Simulation summary

Formula  Space group  Case  Method  Energy relative to the unstrained cell [meV/atom]  Uniaxial stress, positive in tension [GPa]
ordered ZnS0.5Se0.5  P3m1  uniaxial [11-20] strain of +3%  Stillinger-Weber (force field)  4.985  2.551